Calculations on Y4PtAsTe2 (P2/m, monoclinic) with r²SCAN+rVV10 yield a formation energy from the elements of -1.57 eV atom⁻¹.